DFT results

## Mo2S7 (P3m1, no. 156)
r2SCAN+rVV10 results
ρ_calc: 3.87 g/cm³
decomposition energy ΔE_d (compound minus competing phases): 47 meV/atom
cohesive energy per atom: 4.32 eV atom⁻¹

## TiCo2La2Sr4O11 (Immm, no. 71)
r²SCAN results
maximum local moment m_max: 2.26 μB
net magnetization: 0.00 T
E(lowest non-FM order) − E(FM): -57 meV per magnetic atom

## caesium tellurite (Cs2TeO3) (P-3, no. 147), no spin
r²SCAN results
computed direct band gap: 4.03 eV

## AlRbGeO4 (P31c, no. 159), (10-13) surface
r²SCAN results
remark: may be polar
surface energy σ: 1.48 J/m²

## InBiBa2S5 (Cmc21, no. 36)
the study of doping limits (r2SCAN+rVV10, against HSE06's band edges) results
p-type doping limit above the VBM: -0.02 eV
E_CBM − E_pin for n-type doping: 0.23 eV

## Ga2BeSe4 (Pmn21, no. 31), (010) surface
the study of adsorption in HSE06+D4 (starting from r2SCAN+rVV10's structures) results
ΔE_ads(CO) at the HSE06-D4 level: -0.68 eV

## Ta4Ba3KCs5O16 (Amm2, no. 38), no spin
r2SCAN+rVV10 results
E_form: -2.79 eV atom⁻¹

## Hg2Rh4Mg5 (P4/mmm, no. 123)
r²SCAN results
E_form: -0.39 eV atom⁻¹

## Zn7HgSb16F64 (C2/m, no. 12)
rev-vdW-DF2 results
net spin moment: 0.00 μB/atom

## MoNb4O13 (P1, no. 1)
r²SCAN results
net spin moment: 0.00 μB/atom

## Pb4O2(SO4)(OH)2 (P-1)
r2SCAN+rVV10 results
ρ_calc: 7.23 g/cm³
decomposition energy ΔE_d (compound minus competing phases): -10 meV/atom
cohesive energy per atom: 4.26 eV atom⁻¹
measured: density = 6.9 g/cm³ (powder, given as specific gravity)

## Zn2NCl (Pna21, no. 33)
derived from HSE06, and from the study of self-trapping (r2SCAN, with the carrier's self-interaction removed), with any spin-orbit correction results
computed band gap (including any spin-orbit correction) minus the self-trapped hole level depth: 2.45 eV

## zircon-type tantalum orthoborate, Au interstitial defect
the study of a defect (r2SCAN, against HSE06's band edges) results
formation energy of the defect with the Fermi level at mid-gap, under growth conditions that favour it: 8.67 eV
Au_i formation energy (E_F at midgap, elemental Au reference): 8.67 eV

## Ta4NbRe5 (Pm), (110) surface
r²SCAN results
surface energy σ: 3.10 J/m²

## tellurium pentoxide (Te2O5) (P21, no. 4)
HSE06 results
computed VBM–CBM gap: 3.17 eV

## Fe6AlSb3 (P63/m)
r²SCAN results
weighted surface energy γ̄ (Wulff shape): 0.65 J/m²
surface area fraction of the dominant form on the equilibrium crystal shape: 70 %
ECS flatness: 1
elongation of the equilibrium crystal shape: 1.95
sphericity of the Wulff shape: 0.88
E_form (5 nm NP): 0.151 eV atom⁻¹

## Ni2RhO6 (P42/mnm)
r²SCAN results
volume per atom: 9.3 Å³/atom

## niobium(V) oxynitride (NbON) (P4/mmm, no. 123)
r2SCAN+rVV10 results
ρ_calc: 5.81 g/cm³
decomposition energy ΔE_d (compound minus competing phases): 332 meV/atom
cohesive energy per atom: 6.53 eV atom⁻¹
total DOS at the Fermi energy: 0.29 per eV per atom

## Zn2NF (I-42d)
r2SCAN+rVV10 results
ρ_calc: 5.23 g/cm³
decomposition energy ΔE_d (compound minus competing phases): 33 meV/atom
cohesive energy per atom: 3.27 eV atom⁻¹

## Hg2Ag2Zr15Sb (P42/m, no. 84), (120) surface
r2SCAN+rVV10 results
surface energy σ: 1.98 J/m²

## LiSb2Te2 (Cm)
r2SCAN+rVV10 results
computed VBM–CBM gap: 0.23 eV

## NiZnGeO4 (Imma, no. 74)
r2SCAN+U results
net spin moment: 0.00 μB/atom

## lanthanum oxide nitrate (LaO(NO3)) (P-62c, no. 190), (10-10) surface
r²SCAN results
ionization energy (IE) calculated with a semilocal XC functional: 5.08 eV
electron affinity χ from a semilocal functional: 2.97 eV

## Ti2PbO6 (P-31m, no. 162)
HSE06 results
computed VBM–CBM gap: 2.48 eV

## SnLa3LiTe3 (P21/m, no. 11)
HSE06 results
computed VBM–CBM gap: 0.00 eV

## SrCu4Al (Cmmm), (201) surface
r²SCAN results
vacuum work function: 3.28 eV

## K2TiO4 (C2/c, no. 15), start: r²SCAN
G0W0@r2SCAN results
lowest direct E_g^QP (G0W0 from r2SCAN): 6.10 eV
minimum direct gap minus fundamental gap from G0W0 on top of r2SCAN: 0.07 eV

## RhCuO2 (P63/mmc, no. 194), (10-11) surface
r2SCAN+U results
surface energy σ: 1.53 J/m²

## NiIrP6 (C2/m), interstitial He
r²SCAN results
E_bind (single He interstitial): -0.14 eV
V(host + one He atom) − V(host): 0.7 Å^3
change in total cell magnetisation on addition of one helium atom: 0.04 μB

## ZrSc5N4 (P2/m, no. 10), (001) surface
r2SCAN+rVV10 results
surface energy σ: 1.73 J/m²

## BeAgLiSiS4 (I-4, no. 82)
HSE06 results
computed direct band gap: 4.11 eV

## T2-Al2MgC2 (P-3m1, no. 164), face: (0 0 1)
r²SCAN results
weighted surface energy γ̄ (Wulff shape): 1.58 J/m²
surface area fraction of the dominant form on the equilibrium crystal shape: 64 %
ECS flatness: 1.24
elongation of the equilibrium crystal shape: 1
sphericity of the Wulff shape: 0.87
E_form (5 nm NP): -0.034 eV atom⁻¹